First-principles data

HLE17 run on MgV2O5 (space group #63), +3.38% shear strain between [001] and [100] finished: maximum local spin moment = 1.132 μ_B
HSE run on BaRuPF (space group #129), +2% uniaxial strain along [100] finished: DOS near E_F (about ±0.2 eV) = 0.123 states/eV per atom